First-principles data

compound & symmetry & theory & V/N [A^3/atom] \\
\hline
ordered GeTe$_{0.5}$Se$_{0.5}$ & R3m, No. 160 & CHGNet 0.3.0 (machine-learned potential) & 25.7 \\